Simulation summary

Pt3Ga (space group Pm-3m), on the lattice of Pt3Pb | PBEsol | density of states within about 0.2 eV of the Fermi level: 0.797 states/eV per atom | mean Fermi velocity: 3.088 10⁵ m/s
MnPd5 (space group P-62m), strained +4.5% in shear between [1-100] and [11-20] | HISS (remark: not the ground state) | density of states within about 0.2 eV of the Fermi level: 0.406 states/eV per atom | spin polarisation near the Fermi level: -53.38 % | largest spin moment on one atom: 4.559 μB | energy relative to the unstrained cell: 4.496 meV/atom | shear stress: 2.167 GPa
Zn2Si (space group Fm-3m), (001)-plane biaxial strain: +1% | r²SCAN+D4 | density of states within about 0.2 eV of the Fermi level: 0.190 states/eV per atom | mean Fermi velocity: 10.12 10⁵ m/s | energy relative to the unstrained cell: 0.962 meV/atom | mean in-plane stress, positive in tension: 0.936 GPa
Nb2W (space group I4/mmm) | rMS-RPBEl | density of states within about 0.2 eV of the Fermi level: 0.978 states/eV per atom | mean Fermi velocity: 5.314 10⁵ m/s
C3Ge3Si2 (space group Pmm2) | r²SCAN | density of states within about 0.2 eV of the Fermi level: 0.106 states/eV per atom
HfInSn (space group Cmcm) | vdW-DF-C09 | density of states within about 0.2 eV of the Fermi level: 0.487 states/eV per atom
BaHfSb2 (space group R-3m) | HSE06 | density of states within about 0.2 eV of the Fermi level: 0.139 states/eV per atom
MgTaPt2 (space group P4/mmm) | LDA | density of states within about 0.2 eV of the Fermi level: 0.345 states/eV per atom | mean Fermi velocity: 6.914 10⁵ m/s
CrAuTe4 (space group P2/m) | LDA (remark: not the ground state) | density of states within about 0.2 eV of the Fermi level: 0.332 states/eV per atom | spin polarisation near the Fermi level: -31.55 % | largest spin moment on one atom: 2.838 μB
RhPtSi (space group F-43m) | revTPSS | density of states within about 0.2 eV of the Fermi level: 0.318 states/eV per atom | mean Fermi velocity: 9.158 10⁵ m/s
Ti4C2GeAl (space group P-6m2) | WC | density of states within about 0.2 eV of the Fermi level: 0.393 states/eV per atom
SrAu5 (space group P6/mmm), keeping the SrPt5 lattice | r²SCAN | density of states within about 0.2 eV of the Fermi level: 0.375 states/eV per atom | Drude plasma energy (mean over directions): 5.955 eV | Drude plasma energy (in the basal plane): 4.755 eV | Drude plasma energy (along c): 7.822 eV | resistivity times mean free path, ρλ (mean over directions): 13.18 10⁻¹⁶ Ω m² | resistivity times mean free path, ρλ (in the basal plane): 18.37 10⁻¹⁶ Ω m²
L12 Cu3Al | PBEsol | density of states within about 0.2 eV of the Fermi level: 0.298 states/eV per atom | mean Fermi velocity: 10.54 10⁵ m/s | Drude plasma energy (mean over directions): 8.883 eV | resistivity times mean free path, ρλ (mean over directions): 6.948 10⁻¹⁶ Ω m²
Hf4CN (space group Cmmm) | LDA (VWN) | density of states within about 0.2 eV of the Fermi level: 0.513 states/eV per atom
NbPt2S2Se4 (space group P3m1) | LDA (remark: doubtful: it relaxed to a cell whose proportions differ from the given one's by over 8%) | density of states within about 0.2 eV of the Fermi level: 0.392 states/eV per atom
W2N (space group P63/mmc), +4.5% biaxial strain in the (10-10) plane, other dimensions held | LDA | density of states within about 0.2 eV of the Fermi level: 0.619 states/eV per atom | energy relative to the unstrained cell: 120.7 meV/atom | mean in-plane stress, positive in tension: 32.98 GPa
MgYScNi2 (space group I-4m2), keeping the MgYScPt2 lattice | PBEsol | density of states within about 0.2 eV of the Fermi level: 0.896 states/eV per atom
Mg3Ir2RhSn3 (space group P-62m) | HSE12s+SOC | density of states within about 0.2 eV of the Fermi level: 0.365 states/eV per atom
Ti3Mo (space group Cmmm) | MS-PBEl | density of states within about 0.2 eV of the Fermi level: 1.413 states/eV per atom
MgAgBi (space group P4/nmm) | WC | density of states within about 0.2 eV of the Fermi level: 0.194 states/eV per atom | elastic constant C11: 89.07 GPa | elastic constant C12: 24.99 GPa | elastic constant C13: 48.72 GPa | elastic constant C33: 86.43 GPa | elastic constant C44: 7.26 GPa
Mg2Cu3S4Te (space group R3m) | PBEsol | density of states within about 0.2 eV of the Fermi level: 0.616 states/eV per atom
Sc2HfCu (space group P4/mmm), under uniaxial strain of +0.5% in the [001] direction | LAK | density of states within about 0.2 eV of the Fermi level: 0.990 states/eV per atom | mean Fermi velocity: 2.873 10⁵ m/s
NbMoSi4 (space group C2/m) | PBEsol | density of states within about 0.2 eV of the Fermi level: 0.281 states/eV per atom | shear modulus (Hill average): 155.7 GPa | Young's modulus (Hill average): 370.7 GPa | Poisson's ratio (Hill average): 0.191 | longitudinal speed of sound in a polycrystal: 8.229 km/s | transverse speed of sound in a polycrystal: 5.088 km/s
PdPtF6 (space group R-3), under uniaxial strain of +0.5% in the [0001] direction | r²SCAN | density of states within about 0.2 eV of the Fermi level: 1.096 states/eV per atom
Sr2CuGe (space group Amm2) | rev-vdW-DF2 | density of states within about 0.2 eV of the Fermi level: 0.613 states/eV per atom | mean Fermi velocity: 3.421 10⁵ m/s
VPbO2 (space group R-3m), +3% uniaxial strain along [1-100] | LDA | density of states within about 0.2 eV of the Fermi level: 0.859 states/eV per atom | mean Fermi velocity: 2.300 10⁵ m/s | spin polarisation near the Fermi level: 89.44 % | largest spin moment on one atom: 1.669 μB
C15 TiCr2, under biaxial strain of +3% in the (001) plane, other dimensions fixed | PBEsol | density of states within about 0.2 eV of the Fermi level: 0.566 states/eV per atom | energy relative to the unstrained cell: 32.39 meV/atom | mean in-plane stress, positive in tension: 12.46 GPa
Pt3Cd (space group Pm-3m) | r²SCAN+SOC | density of states within about 0.2 eV of the Fermi level: 0.880 states/eV per atom
NbNi2Mg (space group P4/mmm), keeping the NbNi2In lattice | LDA (VWN) | density of states within about 0.2 eV of the Fermi level: 0.650 states/eV per atom | mean Fermi velocity: 3.434 10⁵ m/s
MgRuGa (space group Pmmm) | SCAN | density of states within about 0.2 eV of the Fermi level: 0.522 states/eV per atom | mean Fermi velocity: 5.017 10⁵ m/s
V2CO (space group P4/mmm) | r²SCAN-L (remark: not the ground state; doubtful) | density of states within about 0.2 eV of the Fermi level: 0.729 states/eV per atom | mean Fermi velocity: 2.717 10⁵ m/s | spin polarisation near the Fermi level: 29.95 % | largest spin moment on one atom: 1.804 μB
RuCuBi2O6 (space group R3), P = 6 GPa | LDA (remark: not the ground state) | density of states within about 0.2 eV of the Fermi level: 0.677 states/eV per atom | largest spin moment on one atom: 0.000 μB